First-principles data

## Rh5B4 (space group P63/mmc), -2% uniaxial strain along [11-20]
DFT (PBEsol) results
remark: doubtful
density of states within about 0.4 eV of the Fermi energy: 0.322 states/eV per atom

## rhombohedral W$_2$VN$_3$ (space group R32, rhombohedral), R32 order with 67% unlike pairs
DFT-LDA results
density of states within about 0.4 eV of the Fermi energy: 0.488 states/eV per atom

## YBa2Cu3O7 (space group Pmmm), +1% biaxial strain in the (001) plane, other dimensions held
r²SCAN+D3(BJ) results
density of states within about 0.4 eV of the Fermi energy: 0.265 states/eV per atom

## monoclinic SnGeSi$_5$C$_5$ (space group Cm, monoclinic), +2% biaxial strain in the (001) plane
optB86b-vdW results
density of states within about 0.4 eV of the Fermi energy: 0.160 states/eV per atom